Calculated properties

| Formula | Space group | Theory | Remark | Result | experiment |
|---|---|---|---|---|---|
| Cl1 Cu1 Se2 | P2_1/c | r2SCAN+rVV10 | - | ⟨q_Bader⟩(Cu) 0.58 e; ⟨q_Bader⟩(Se) 0.02 e; ⟨q_Bader⟩(Cl) -0.63 e | - |
| beta-CrPO4 | Cmcm | r2SCAN+U | - | largest sphere-integrated spin magnetisation 2.41 μ_B; energy change from the most favourable altermagnetic order to the most favourable competing order -0.2 meV per magnetic atom | ordered moment = 2.5 μB (β, CrVO4 type, for Cr, neutron diffraction) |
| C18H12CuN6S4 | P-1 | r2SCAN+rVV10 | - | energy above the convex hull 289 meV atom⁻¹; cohesive energy 5.06 eV atom⁻¹; density ρ 1.66 g/cm^3 | - |
| La1 Te2 Y1 | R3m | r2SCAN+rVV10 | - | reflectance at 450 nm 17 %; reflectance at 550 nm 20 %; reflectance at 633 nm 25 %; reflectance at 650 nm 28 % | - |
| Ni1 Pt1 | Pmma | r2SCAN | - | average volume per atom 13 Å³/atom | - |
| Zr5AlSn3 | P63/mcm | r2SCAN | - | optical absorption per unit volume of a small spherical particle in water between 400 and 700 nm 15 μm²/μm³; optical absorption per unit volume of a small spherical particle in water between 700 and 1350 nm 5.4 μm²/μm³ | - |
| LaY3Co | C2/m | r2SCAN | - | La 5d projected DOS at the Fermi level (states/eV per La atom) 0.78; La 4f projected DOS at the Fermi level (states/eV per La atom) 0.082; Y 4d projected DOS at the Fermi level (states/eV per Y atom) 0.81; Co 3d projected DOS at the Fermi level (states/eV per Co atom) 0.23 | - |
| Mn3Al | Fm-3m | r2SCAN | - | DOS at the Fermi level 0.70 per eV per atom | - |
| Li3TbDy2S6 | C2/m | HSE06 | 4f levels left out | theoretical smallest direct band-gap energy E_g,dir 3.36 eV | - |
| Ga1 Nb4 Te8 | R3m | r2SCAN+rVV10 | - | magnetic moment 0.1 μB/atom | - |
| Cu1 P1 S3 | P4_2/mnm | r2SCAN + spin-orbit coupling | - | valence-band spin splitting 0.00 meV; α (VB spin splitting) 0.00 eV Å; conduction-electron spin splitting 0.00 meV; spin-splitting coefficient α_CB 0.00 eV Å | - |
| Cr1 Rb1 Te2 | R3m | r2SCAN+rVV10 | - | formation enthalpy -0.8 eV atom⁻¹ | - |
| Au9 Mg2 Zn1 | P4/mmm | r2SCAN | - | formation enthalpy -0.3 eV atom⁻¹ | - |
| F6 Mg1 O2 V2 | P1 | r2SCAN+U | - | ∂E_g/∂p -35.0 meV/GPa; theoretical ∂E_g/∂(ln V) 1.27 eV; theoretical V(∂E_g^dir/∂V) 1.44 eV; logarithmic derivative of the magnetic moment with respect to volume 0.13; incompressibility K 36.2 GPa | - |
| Os1 Ru1 Si1 Ti1 | F-43m | HSE06 | - | theoretical bandgap energy 0.7 eV | - |
| Ru1 V2 | P-3m1 | r2SCAN | metallic, and in good metals electrons carry most of the heat | electronic thermal conductivity from the Wiedemann–Franz law at 300 K 57 W m-1 K-1; K/μ 2.22; P-wave velocity V_P 6.91 km/s; shear-wave speed c_s 3.67 km/s; average sound speed v_avg 4.10 km/s; Debye temperature θ_D 516 K; κ_L,min 1.4 W m-1 K-1 | - |
| Ni4 Sc3 Zn4 | Immm | r2SCAN | - | occupation n_3d per Sc atom 2.0; DOS-weighted average of E − E_F over occupied Sc 3d states -2.13 eV; occupation n_3d per Ni atom 9.0; DOS-weighted average of E − E_F over occupied Ni 3d states -1.91 eV; occupation n_3d per Zn atom 9.9; DOS-weighted average of E − E_F over occupied Zn 3d states -7.39 eV | - |
| Au14 Sn1 Zn1 | P4/mmm | r2SCAN | - | theoretical bandgap energy 0.0 eV | - |
| C4H14CuK2N6O8 | P21/c | r2SCAN+rVV10 | - | electron density-of-states effective mass 16 mₑ; effective density of states in the conduction band at 300 K 1.6e+21 cm⁻³; gap to the next-higher conduction band in the same spin channel 0.00 eV; separation between the spin-up and spin-down conduction band minima 1.64 eV; m*_DOS,h 21 mₑ; VB effective density of states at 300 K 2.5e+21 cm⁻³ | - |
| Y3VCo8 | R3m | r2SCAN | - | Y 4d projected DOS at the Fermi level (states/eV per Y atom) 0.55; V 3d projected DOS at the Fermi level (states/eV per V atom) 1.59; Co 3d projected DOS at the Fermi level (states/eV per Co atom) 0.79 | - |
| B1 C4 Ca5 Cl3 | Cmcm | r2SCAN | - | energy above the convex hull 22 meV atom⁻¹; cohesive energy 5.08 eV atom⁻¹; density ρ 2.42 g/cm^3 | - |
| Al4 Ca1 Sr1 | F-43m | r2SCAN | - | minimum Al–Al interatomic distance 2.87 Å; first-neighbor distance r(Ca–Al) 3.37 Å; first-neighbor distance r(Sr–Al) 3.37 Å | - |
| C12H9O3PSe | R3c | r2SCAN+rVV10 shifted to the HSE06 gap | - | static refractive index n(0) 1.84; optical dielectric constant 3.39; index of refraction n for 589 nm light 1.90; birefringence Δn at long wavelengths 0.022; Δn(589 nm) 0.022; Abbe no. 21 | - |
| Mg1 O4 Ti2 | I4_1/a | r2SCAN+U | - | elastic modulus c16 -1.5 GPa | - |